According to r2SCAN+rVV10, SrCaCuTe3 in Cmcm has a Ca quadrupolar coupling constant C_Q (absolute value) of 0.278 MHz, a highest NQR transition frequency for Ca of 0.059 MHz, a V_zz at the Cu nucleus of -0.47 ×10²¹ V/m², an EFG asymmetry parameter η at the Cu site of 0.76, a Cu quadrupolar coupling constant C_Q (absolute value) of 2.50 MHz and a highest NQR transition frequency for Cu of 1.37 MHz.
At the r²SCAN level, LaMg5Cu2 in Immm shows a La 5d partial density of states at the Fermi level per eV per La atom of 1.56, a La 4f partial density of states at the Fermi level per eV per La atom of 0.11 and a Cu 3d partial density of states at the Fermi level per eV per Cu atom of 0.077.
According to r²SCAN, Nb3PdCu in I4mm has a mean ε2 over 800–2500 nm (interband only, no Drude term) of 44.
According to r²SCAN, Rh7Ga in Fm-3m has an elastic constant C11 of 387 GPa, an elastic constant C12 of 201 GPa and an elastic constant C44 of 170 GPa.